Simulation summary

NbS10Sn2Ti2 (C2/m, monoclinic), nanosheet, thickness 1 layer | r2SCAN+D3(BJ) | formation enthalpy -1.0 eV atom⁻¹
Mg2PdPt (Cmmm, orthorhombic) | hybrid DFT (HSE06) | formation enthalpy -0.9 eV atom⁻¹
AlHf6Mo (I4/mmm, tetragonal) | hybrid DFT (HSE06) (remark: doubtful: it includes the strain energy of another functional's geometry) | formation enthalpy -0.1 eV atom⁻¹
C4MoTi2Zr (R3m, rhombohedral) | PET-OMAD-S (machine-learned potential) | formation enthalpy -0.7 eV atom⁻¹
NbWGe4 (C2/m) | DFT (r2SCAN) | formation enthalpy -0.1 eV atom⁻¹
InRh5Ta4 (P4/mmm, tetragonal) | DFT (r2SCAN) | formation enthalpy -0.5 eV atom⁻¹
Al4Ir2NiRu (P4mm, tetragonal) | optB86b-vdW (remark: doubtful: it includes the strain energy of another functional's geometry) | formation enthalpy -0.8 eV atom⁻¹
Nb4Se8Sn (F-43m, cubic) | r2SCAN+SOC (remark: doubtful: it includes the strain energy of another functional's geometry) | formation enthalpy -0.9 eV atom⁻¹
Sc6Ru5Sn (Immm) | hybrid DFT (HSE06) (remark: doubtful: it includes the strain energy of another functional's geometry) | formation enthalpy -0.8 eV atom⁻¹
CrMo2 (P-3m1, trigonal) | hybrid DFT (HSE06) (remark: doubtful: it includes the strain energy of another functional's geometry) | formation enthalpy 0.5 eV atom⁻¹
Rb2CaZn2Se4 (C2/m) | hybrid DFT (HSE06) | formation enthalpy -1.3 eV atom⁻¹
AlMnV4 (P4/mmm, tetragonal) | hybrid DFT (HSE06) (remark: doubtful: it includes the strain energy of another functional's geometry) | formation enthalpy 0.1 eV atom⁻¹
ordered InSbS1.5Te1.5 (Pm, monoclinic) | r2SCAN+D3(BJ) | formation enthalpy -0.4 eV atom⁻¹
ordered CaSn0.5Si0.5O3 (C2/m, monoclinic) | DFT (PBEsol) | formation enthalpy -2.6 eV atom⁻¹
Au12CuZn3 (Im-3m, cubic) | SG4 | formation enthalpy -0.1 eV atom⁻¹
Ge4Ti6Zr (R-3m, rhombohedral) | DFT (PBEsol) | formation enthalpy -0.7 eV atom⁻¹
Fe2Co5Pd5 (C2/m) | hybrid DFT (HSE06) (remark: doubtful: it includes the strain energy of another functional's geometry) | formation enthalpy -0.2 eV atom⁻¹
Ag2CuNi3O6 (C2/m, monoclinic) | DFT (r2SCAN) | formation enthalpy -0.9 eV atom⁻¹
CaYAgS3 (P21/m) | r2SCAN+SOC (remark: doubtful: it includes the strain energy of another functional's geometry) | formation enthalpy -1.8 eV atom⁻¹
BaGaPd2 (Pmmn, orthorhombic) | DFT (r2SCAN) | formation enthalpy -0.7 eV atom⁻¹
Hf2Ir3Mg (P4/mmm, tetragonal) | r2SCAN+SOC (remark: doubtful: it includes the strain energy of another functional's geometry) | formation enthalpy -0.9 eV atom⁻¹
CoGe2IrTa2 (Cmm2, orthorhombic) | DFT (PBEsol) | formation enthalpy -0.2 eV atom⁻¹
BeCd2Te3 (Cmc2_1, orthorhombic) | AM05 (remark: doubtful: it includes the strain energy of another functional's geometry) | formation enthalpy -0.4 eV atom⁻¹
MoNiCu (P-6m2) | DFT (PBEsol) | formation enthalpy 0.0 eV atom⁻¹